Calculated properties

formula, symmetry, case, method, remark, result
amorphous porous organosilicate (SiCOH) with a 2:3 molar ratio of methyl groups to silicon (Si27C18O45H54 structural model), -, "one triplet O2 molecule, lowest-energy solute site in one amorphous cell, centred 2.6 Å from the nearest atom of the solute-free host, minimum solute–host separation r(O–H) = 2.58 Å", r2SCAN on r2SCAN+rVV10 geometries, not checked against measurements; the glass is a bond-switching model; the search can miss sites where the gas takes an electron or reacts, "dissolution energy (referenced to the free gas, negative if favorable) -0.05 eV"
TiAlN2, I41/amd, "Ni on N's site, an ordered alloy", optB86b-vdW on r2SCAN geometries, not checked against measurements, solution energy of Ni relative to bulk Ni and N2 6.83 eV
amorphous phase of SiO2, -, "one HF molecule, lowest-energy solute site in one amorphous cell, centred 2.78 Å from the nearest atom of the solute-free host, minimum solute–host separation r(H–O) = 1.78 Å", PBE0-D3(BJ) on r2SCAN+rVV10 geometries, not checked against measurements; a learned potential made the glass, "dissolution energy (referenced to the free gas, negative if favorable) -0.42 eV"
AlNi, No. 221, substitutional Hf impurity at the Al site (Hf_{Al}), PBEsol on r2SCAN geometries, not checked against measurements, heat of solution of hafnium (references: bulk Hf and bulk Al) 0.81 eV
bismuth interstitial in amorphous Si3N4, -, "total charge +3, EF halfway between the band edges, sample mean over cells with the metal at each cell's lowest-energy site", HSE06 on r2SCAN geometries, not checked against measurements; a learned potential made the glass; the guest binds to a flaw of the glass in some cells, insertion energy relative to an isolated Bi atom 2.38 eV
TaN, No. 189, "Cl interstitial (Cl_{i}), energetically most favorable site, Cl supplied by HCl precursor, H2 given off", PBEsol on rescaled r2SCAN geometries, "not checked against measurements; the small cell strains the interstitial, raising its energy", solution energy without ZPE correction 7.32 eV; energy of solution corrected for zero-point vibrations using r2SCAN frequencies 7.34 eV
TiSi2, Fddd, "Ge on Si's site, rich limits set by the pure elements or spontaneous vacancies, ignoring other compounds", RPBE on r2SCAN geometries, not checked against measurements, "solution energy of Ge under Ti-rich conditions, relative to bulk Ge -0.44 eV; solution energy of Ge under Si-rich conditions, relative to bulk Ge 0.33 eV"
hydrogenated amorphous silicon carbide (SiC:H) with 42% H (modelled as Si40C44H60), -, "one CO2 molecule, at one cell's lowest site, centred 2.25 Å from the nearest atom of the undisturbed glass, closest contact O to H 2.35 Å", r2SCAN+rVV10, "not checked against measurements; the glass is a bond-switching model; for the intact gas, which may also react with the glass", "dissolution energy (referenced to the free gas, negative if favorable) -0.23 eV; solution-energy zero-point correction ΔE_ZPE 0.03 eV"
Al3Ti, No. 139, substitutional Mn impurity at the Ti site (Mn_{Ti}), r²SCAN, not checked against measurements, heat of solution of manganese (references: bulk Mn and bulk Ti) 1.06 eV
amorphous phase of Si2N2O, -, "one Ne atom, lowest-energy solute site in one amorphous cell, centred 2.73 Å from the nearest atom of the solute-free host, minimum solute–host separation r(Ne–N) = 2.76 Å", PBE0-D3(BJ) on r2SCAN+rVV10 geometries, not checked against measurements; a learned potential made the glass, "dissolution energy (referenced to the free gas, negative if favorable) 0.02 eV"
Re, No. 194, Co on a lattice site (Co_{Re}), optB86b-vdW on r2SCAN geometries, not checked against measurements, E_sol(Co) vs. bulk Co 0.07 eV
beryllium interstitial in amorphous Al2O3, -, "defect charge 0, energetically preferred site of each cell, arithmetic mean over cells", PBEsol on r2SCAN geometries, not checked against measurements; a learned potential made the glass; charge or spin leaves the guest in some cells, incorporation energy with respect to bulk Be 0.45 eV; insertion energy relative to an isolated Be atom -3.54 eV
rhodium interstitial in amorphous HfSiO4, -, "total charge +2, EF halfway between the band edges, sample mean over cells with the metal at each cell's lowest-energy site", DD-PBE0 on r2SCAN geometries, not checked against measurements; a learned potential made the glass, insertion energy relative to an isolated Rh atom -2.57 eV
ruthenium interstitial in amorphous Al3O3N, -, "total charge +1, EF halfway between the band edges, sample mean over cells with the metal at each cell's lowest-energy site", r²SCAN, not checked against measurements; a learned potential made the glass, incorporation energy with respect to bulk Ru 3.73 eV; insertion energy relative to an isolated Ru atom -2.54 eV
Si42C10O64 model of amorphous silicon oxycarbide containing 9 at.% carbon and no hydrogen, -, "one NH3 molecule, lowest-energy solute site in one amorphous cell, centred 2.29 Å from the nearest atom of the solute-free host, minimum solute–host separation r(N–Si) = 1.96 Å", rev-vdW-DF2 on r2SCAN+rVV10 geometries, "not checked against measurements; the glass is a bond-switching model; for the intact gas, which may also react with the glass", "dissolution energy (referenced to the free gas, negative if favorable) -1.27 eV"
OSG (SiCOH) with one methyl group per three Si atoms (modeled as Si30C10O55H30), -, "one CO molecule, lowest-energy solute site in one amorphous cell, centred 3.03 Å from the nearest atom of the solute-free host, minimum solute–host separation r(C–H) = 2.91 Å", r2SCAN on r2SCAN+rVV10 geometries, not checked against measurements; the glass is a bond-switching model, "dissolution energy (referenced to the free gas, negative if favorable) -0.07 eV"